Within PBEsol on r2SCAN geometries, vacancy-mediated migration of K in tetragonal Ru2Al3 (space group I4/mmm, #139) (on Al's site, paired with a vacancy of Al, rich limits set by the pure elements or spontaneous vacancies, ignoring other compounds) (remark: the same calculation in r2SCAN missed its lab check; an upper bound; diffusion in real samples may be far faster) is found to have a diffusion activation energy at the equilibrium vacancy concentration under Ru-rich conditions of 2.97 eV and a diffusion activation energy at the equilibrium vacancy concentration under Al-rich conditions of 4.09 eV. Vacancy-mediated migration of Si in trigonal V2N (space group P-31m, #162) (on V's site, paired with a vacancy of V, rich limits set by the pure elements or spontaneous vacancies, ignoring other compounds) was studied in optB86b-vdW on r2SCAN geometries (remark: the same calculation in r2SCAN missed its lab check; diffusion in real samples may be far faster), where its diffusion activation energy at the equilibrium vacancy concentration under V-rich conditions equals 4.89 eV and its diffusion activation energy at the equilibrium vacancy concentration under N-rich conditions equals 3.25 eV. Vacancy-mediated migration of Rh in hexagonal VN (space group P-6m2, #187) (on N's site, paired with a vacancy of N, rich limits set by the pure elements or spontaneous vacancies, ignoring other compounds) was studied in r2SCAN (remark: this method missed its lab check; may not be converged with the cell's size; an upper bound; diffusion in real samples may be far faster), where its diffusion activation energy at the equilibrium vacancy concentration under V-rich conditions equals 3.64 eV and its diffusion activation energy at the equilibrium vacancy concentration under N-rich conditions equals 6.35 eV. Vacancy-mediated migration of Li in orthorhombic MoN (space group Pnma, #62) (on Mo's site, paired with a vacancy of Mo, axes b < c < a, rich limits set by the pure elements or spontaneous vacancies, ignoring other compounds) was studied in r2SCAN (remark: this method missed its lab check; the perfect host can distort, which makes this less sure; a structure wasn't relaxed in its final electronic state; diffusion in real samples may be far faster), where its diffusion activation energy at the equilibrium vacancy concentration under Mo-rich conditions equals 3.41 eV and its diffusion activation energy at the equilibrium vacancy concentration under N-rich conditions equals 2.38 eV. Within optB86b-vdW on r2SCAN geometries, vacancy-mediated migration of Sn in hexagonal ZrB2 (space group P6/mmm, #191) (on Zr's site, paired with a vacancy of Zr, rich limits set by the pure elements or spontaneous vacancies, ignoring other compounds) (remark: the same calculation in r2SCAN missed its lab check; may not be converged with the cell's size; diffusion in real samples may be far faster) is found to have a diffusion activation energy at the equilibrium vacancy concentration under Zr-rich conditions of 9.98 eV and a diffusion activation energy at the equilibrium vacancy concentration under B-rich conditions of 6.82 eV. Within r2SCAN, vacancy-mediated migration of In in cubic Ni3Si (space group Pm-3m, #221) (starting from In on Ni's site and a vacancy of Ni, whose lowest pair has In moved to Si's site, rich limits set by the pure elements or spontaneous vacancies, ignoring other compounds) (remark: this method missed its lab check; an upper bound; diffusion in real samples may be far faster) is found to have a diffusion activation energy at the equilibrium vacancy concentration under Ni-rich conditions of 2.33 eV and a diffusion activation energy at the equilibrium vacancy concentration under Si-rich conditions of 1.75 eV. Within RPBE on r2SCAN geometries, vacancy-mediated migration of Ge in hexagonal WC (space group P-6m2, #187) (on W's site, paired with a vacancy of W, rich limits set by the pure elements or spontaneous vacancies, ignoring other compounds) (remark: the same calculation in r2SCAN missed its lab check; diffusion in real samples may be far faster) is found to have a diffusion activation energy at the equilibrium vacancy concentration under W-rich conditions of 8.68 eV and a diffusion activation energy at the equilibrium vacancy concentration under C-rich conditions of 8.27 eV. Within RPBE on r2SCAN geometries, vacancy-mediated migration of Sb in cubic RuTi (space group Pm-3m, #221) (on Ru's site, paired with a vacancy of Ru, rich limits set by the pure elements or spontaneous vacancies, ignoring other compounds) (remark: the same calculation in r2SCAN missed its lab check; a structure wasn't relaxed in its final electronic state; an upper bound; diffusion in real samples may be far faster) is found to have a diffusion activation energy at the equilibrium vacancy concentration under Ru-rich conditions of 6.19 eV and a diffusion activation energy at the equilibrium vacancy concentration under Ti-rich conditions of 4.71 eV. Within optB86b-vdW on r2SCAN geometries, vacancy-mediated migration of Ir in hexagonal V2AlC (space group P6_3/mmc, #194) (on Al's site, paired with a vacancy of Al) (remark: the same calculation in r2SCAN missed its lab check; diffusion in real samples may be far faster) is found to have an activation energy of diffusion with equilibrium vacancies, referenced to bulk Al of 3.96 eV. Vacancy-mediated migration of Au in cubic NbC (space group Fm-3m, #225) (on Nb's site, paired with a vacancy of Nb, rich limits set by the pure elements or spontaneous vacancies, ignoring other compounds) was studied in optB86b-vdW on r2SCAN geometries (remark: the same calculation in r2SCAN missed its lab check; an upper bound; diffusion in real samples may be far faster), where its diffusion activation energy at the equilibrium vacancy concentration under Nb-rich conditions equals 5.86 eV and its diffusion activation energy at the equilibrium vacancy concentration under C-rich conditions equals 5.73 eV. Vacancy-mediated migration of Cu in cubic RuSi (space group Pm-3m, #221) (on Ru's site, paired with a vacancy of Ru, rich limits set by the pure elements or spontaneous vacancies, ignoring other compounds) was studied in r2SCAN (remark: this method missed its lab check; an upper bound; diffusion in real samples may be far faster), where its diffusion activation energy at the equilibrium vacancy concentration under Ru-rich conditions equals 4.57 eV and its diffusion activation energy at the equilibrium vacancy concentration under Si-rich conditions equals 4.30 eV.